Computed values

Ba2SrS3 [Immm]; DFT-r2SCAN (remark: doubtful); conduction-band effective mass 0.44 m_e
CsSnS3, film with its surfaces parallel to the (110) planes, about 7 Å thick; DFT-HSE06; calculated E_g 3.09 eV
Zr2Nb2CN [P4mm], tungsten on the niobium site (WNb) (next to 4 C and 1 N), 1 in 8; DFT-r2SCAN; density of states N(E) averaged over approximately E_F ± 0.4 eV 0.635 states/eV per atom
HfNb4MoN6 [R3], carbon on the nitrogen site (CN) (site 1 of 2), 1 in 24; DFT-r2SCAN; density of states N(E) averaged over approximately E_F ± 0.4 eV 0.221 states/eV per atom
Pt8AgAu [P2/m]; DFT-HSE06; density of states N(E) averaged over approximately E_F ± 0.4 eV 0.880 states/eV per atom; mixing enthalpy with respect to R-3m Pt4Ag and R-3m Pt4Au -5.412 meV per atom
YTaAl [P4/nmm], neutral aluminum vacancy (VAl), 24-atom cell, from the pure elements; rev-vdW-DF2; energy of formation 2.49 eV
Ga2Al2NP3 [R3m], (11-20) surface, 7.3 Å film; HISS; EA 3.62 eV
NbMo2ReS8 [Pmm2], neutral Nb-on-Mo antisite (site 1 of 2), 24-atom cell, from the pure elements; r²SCAN+D3(BJ); energy of formation -1.99 eV